DFT results

Formula; Case; Method; Remark; Change in apparent activation energy relative to the clean surface, both measured from the gas phase [eV]
the reaction HCOOH* → HCOO* + H* on Ru(0001) precovered with 1.9 (EtCp) per nm²; 1.59 nm² cell; r2SCAN+rVV10//rev-vdW-DF2; "the same calculation in rev-vdW-DF2 missed its lab check on clean surfaces' barriers; the clean surface's cell may differ in width"; -0.07
the reaction Al(CH3)3* → Al(CH3)2* + CH3* on Al-terminated θ-CuAl2(001) precovered with 8.2 Cl per nm²; 1.46 nm² cell; optB88-vdW//rev-vdW-DF2; "the same calculation in rev-vdW-DF2 missed its lab check on clean surfaces' barriers; the surface itself rearranges; the layer rearranges into a higher form than its reference, and a lower one may exist; it binds differently on the clean surface"; 0.63